compound, symmetry, method, net magnetic moment μ [μB per atom]
Ti2CN, R-3m, r²SCAN, 0.0
MgTiN2, "Pnma, No. 62", HSE06, 0.0
TiSn2O4, P42/mbc, r²SCAN+U, 0.0
MgNb6O16, "Cm, No. 8", r²SCAN, 0.0
VF4 (vanadium tetrafluoride), "P2_1/c, No. 14", r²SCAN+U+rVV10, 0.0
PtAu2Al6, "I4/mmm, No. 139", r²SCAN, 0.0
Li4Bi3, Pmmm, vdW-DF3-opt2, 0.0
In4AsP3, "I-42m, No. 121", r²SCAN+rVV10, 0.0
Ag2HgSiTe2Se2, "C2, No. 5", r²SCAN+rVV10, 0.0
La3Cu3Bi4, "I-43d, No. 220", HSE06, 0.0
Cu2WSe4, I-42m, HSE06, 0.0
Cu2HgSnSe4, P-42m, r²SCAN+rVV10, 0.0